Computed values

Compound & System & Functional & Remark & Result \\
\hline
O-site vacancy in amorphous quaternary In–Ga–Zn–O, In:Ga:Zn = 3:2:1 & mean over 3 sites with 2 In + 2 Ga around the O site & HSE06 hybrid DFT & a learned potential made the glass; probably too shallow; leaves out levels buried in the valence band; some of its traps are shallow in r2SCAN, and may ionise in a larger cell & occupied Kohn-Sham defect level with respect to the conduction band edge, charge 0 -1.12 eV \\
O-site vacancy in amorphous quaternary In–Ga–Zn–O, In:Ga:Zn = 1:1:4 & mean over 3 sites with 1 Ga + 2 Zn around the O site & HSE06 hybrid DFT & a learned potential made the glass; probably too shallow; leaves out levels buried in the valence band; some of its traps are shallow in r2SCAN, and may ionise in a larger cell & occupied Kohn-Sham defect level with respect to the conduction band edge, charge 0 -1.82 eV \\
O-site vacancy in amorphous quaternary In–Ga–Zn–O, In:Ga:Zn = 2:1:2 & mean over sites & HSE06 (relaxed in HSE06) & a learned potential made the glass; probably too shallow; leaves out levels buried in the valence band, so may be too shallow; some of its traps are shallow in r2SCAN, and may ionise in a larger cell & occupied Kohn-Sham defect level with respect to the conduction band edge, charge 0 -1.26 eV \\
H_i in a-Ga-Zn-O (Ga:Zn = 5:1) & mean over sites & HSE06 hybrid DFT & a learned potential made the glass; not checked against measurements; leaves out levels buried in the valence band, so may be too shallow; some of its traps are shallow in r2SCAN, and may ionise in a larger cell & filled Kohn-Sham defect level relative to the conduction band minimum (charge -1, as a hydroxyl beside two trapped electrons) -1.99 eV \\